Task: estimate the PET-OMAD-S (machine-learned potential) result for RbTlHgS2 (space group P2/c, #13).
Answer: GH 4.39 GPa, aggregate Young's modulus Y (VRH) 11.47 GPa, highest Γ-point phonon frequency of the simulation cell 354.7 cm⁻¹, VRH Poisson's ratio 0.307, longitudinal wave velocity of the polycrystalline aggregate 1.675 km s⁻¹ and polycrystalline shear wave velocity 0.884 km s⁻¹

Task: estimate the DFT (PBEsol) result for InBiTe2 (space group R3m, #160).
Answer: GH 15.44 GPa, aggregate Young's modulus Y (VRH) 39.80 GPa, elastic modulus C11 45.33 GPa, elastic modulus C12 19.51 GPa, elastic modulus C13 24.28 GPa and elastic modulus C33 60.73 GPa

Q: What does PET-OMAD-S (machine-learned potential) give for Ti4AuSnC2 (space group P-6m2, #187)?
A: The GH is 69.05 GPa, the aggregate Young's modulus Y (VRH) is 178.9 GPa, the elastic modulus C11 is 249.1 GPa, the elastic modulus C12 is 92.80 GPa, the elastic modulus C13 is 95.10 GPa and the elastic modulus C33 is 249.3 GPa.

Task: estimate the DFT (PBEsol) result for Ca3MgPSbI2 (space group Pm).
Answer: GH 17.98 GPa, aggregate Young's modulus Y (VRH) 44.95 GPa, VRH Poisson's ratio 0.250, longitudinal wave velocity of the polycrystalline aggregate 3.780 km s⁻¹ and polycrystalline shear wave velocity 2.183 km s⁻¹